DFT results

[r2SCAN on r2SCAN+rVV10 geometries] pristine RuAl(110), N atom (bonded to 3 F, and to Ru of the surface) of intact adsorbed NF3, surface coverage 1.00 nm⁻² (remark: at best metastable, as a reacted form is lower): ground-state Bader charge of N = 0.64 e, Bader atomic charge q(N) in the core-hole final state, hole charge counted = 0.23 e, Bader electrons gained by the adsorbate upon core-hole creation (overestimates the charge transfer) = 1.08